Simulation summary

a-Si3N4 with 4.3 NH2/nm² and 4.3 NH/nm², tetrakis(dimethylamido)hafnium adsorbed on a full inhibitor layer of 1,2,4-triazole (bound by triazole + NH2* → C2H2N3* + NH3; 3.4 per nm²), 1.16 nm² periodic slab model
functional: transition-state theory on ωB97M-V//r²SCAN+rVV10
remark: not checked against measurements; one patch of a glass that a learned potential made; the slab has a lower form; with estimated vibrations
molecular desorption activation energy from the local Arrhenius slope at 250 °C: 1.22 eV
decadic logarithm of the molecular desorption rate constant in s⁻¹ at 150 °C: 9.0
decadic logarithm of the molecular desorption rate constant in s⁻¹ at 250 °C: 11.8

(101)-oriented α-cristobalite SiO2 capped with 4.9 NH2 per nm² of surface, aniline adsorbed, 1.63 nm² periodic slab model
functional: transition-state theory on r²SCAN+rVV10
remark: not checked against measurements; the slab has a lower form; the surface is metastable, as it has a lower form
molecular desorption activation energy from the local Arrhenius slope at 250 °C: 0.62 eV
log10 of the prefactor of molecular desorption in s⁻¹ at 250 °C: 17.0
decadic logarithm of the molecular desorption rate constant in s⁻¹ at 150 °C: 9.5
decadic logarithm of the molecular desorption rate constant in s⁻¹ at 250 °C: 11.0
decadic logarithm of the molecular desorption rate constant in s⁻¹ at 350 °C: 11.9
decadic logarithm of the molecular desorption rate constant in s⁻¹ at 450 °C: 12.6

amorphous HfO2 with 6.7 OH per nm², Mo(CO)6 adsorbed, 1.19 nm² cell
functional: transition-state theory on HSE06-D3(BJ)//r²SCAN+rVV10
remark: not checked against measurements; one patch of a glass that a learned potential made
molecular desorption activation energy from the local Arrhenius slope at 250 °C: 0.86 eV
decadic logarithm of the molecular desorption rate constant in s⁻¹ at 150 °C: 6.6
decadic logarithm of the molecular desorption rate constant in s⁻¹ at 250 °C: 8.6
decadic logarithm of the molecular desorption rate constant in s⁻¹ at 350 °C: 9.9
decadic logarithm of the molecular desorption rate constant in s⁻¹ at 450 °C: 10.8

clean Ru(0001), H2O adsorbed on a full inhibitor layer of hexafluoroacetylacetone (enol) (bound by Hhfac → C5HO2F6* + ½ H2; 2.5 per nm²), 1.57 nm² periodic slab model
functional: transition-state theory on optB88-vdW//r²SCAN+rVV10
remark: r2SCAN+rVV10 missed its lab check on layers' densities and losses; includes a rearrangement of the surface
molecular desorption activation energy from the local Arrhenius slope at 250 °C: 0.68 eV
decadic logarithm of the molecular desorption rate constant in s⁻¹ at 150 °C: 9.0
decadic logarithm of the molecular desorption rate constant in s⁻¹ at 250 °C: 10.5
decadic logarithm of the molecular desorption rate constant in s⁻¹ at 350 °C: 11.5
decadic logarithm of the molecular desorption rate constant in s⁻¹ at 450 °C: 12.3

non-crystalline TiO2 with 4.1 surface OH groups per square nanometer, bis(ethylcyclopentadienyl)ruthenium adsorbed on a full inhibitor layer of butanethiol (bound by BuSH + OH* → C4H9S* + H2O; 2.7 per nm²), 1.46 nm² periodic slab model
functional: transition-state theory on rev-vdW-DF2//r²SCAN+rVV10
remark: not checked against measurements; one patch of a glass that a learned potential made; with estimated vibrations
molecular desorption activation energy from the local Arrhenius slope at 250 °C: 0.70 eV
decadic logarithm of the molecular desorption rate constant in s⁻¹ at 150 °C: 9.9
decadic logarithm of the molecular desorption rate constant in s⁻¹ at 250 °C: 11.5
decadic logarithm of the molecular desorption rate constant in s⁻¹ at 350 °C: 12.6

non-crystalline Al2O3 with 7.2 surface OH groups per square nanometer, trimethylamine adsorbed, 1.11 nm² periodic slab model
functional: transition-state theory on r²SCAN+rVV10
remark: not checked against measurements; one patch of a glass that a learned potential made; the slab has a lower form
molecular desorption activation energy from the local Arrhenius slope at 250 °C: 1.25 eV
log10 of the prefactor of molecular desorption in s⁻¹ at 250 °C: 17.4
decadic logarithm of the molecular desorption rate constant in s⁻¹ at 150 °C: 2.5
decadic logarithm of the molecular desorption rate constant in s⁻¹ at 250 °C: 5.3
decadic logarithm of the molecular desorption rate constant in s⁻¹ at 350 °C: 7.3
decadic logarithm of the molecular desorption rate constant in s⁻¹ at 450 °C: 8.6

clean W(110), HfCl4 adsorbed on a full inhibitor layer of 1,2,4-triazole (bound by triazole → C2H3N3*; 2.7 per nm²), less one molecule per cell,, 1.48 nm² periodic slab model
functional: transition-state theory on optB88-vdW//r²SCAN+rVV10
remark: not checked against measurements; with estimated vibrations
molecular desorption activation energy from the local Arrhenius slope at 250 °C: 2.97 eV
decadic logarithm of the molecular desorption rate constant in s⁻¹ at 150 °C: -17.0
decadic logarithm of the molecular desorption rate constant in s⁻¹ at 250 °C: -10.3
decadic logarithm of the molecular desorption rate constant in s⁻¹ at 350 °C: -5.7

clean Mo(110), MoO2Cl2 adsorbed on a full inhibitor layer of trimethylamine (bound by NMe3 → C3H8N* + ½ H2; 3.3 per nm²), less one molecule per cell,, 1.54 nm² periodic slab model
functional: transition-state theory on rev-vdW-DF2//r²SCAN+rVV10
remark: not checked against measurements; a better pose may have been missed; its electronic state is in doubt; with estimated vibrations
molecular desorption activation energy from the local Arrhenius slope at 400 °C: 3.96 eV
decadic logarithm of the molecular desorption rate constant in s⁻¹ at 250 °C: -20.0
decadic logarithm of the molecular desorption rate constant in s⁻¹ at 400 °C: -11.5
decadic logarithm of the molecular desorption rate constant in s⁻¹ at 550 °C: -6.1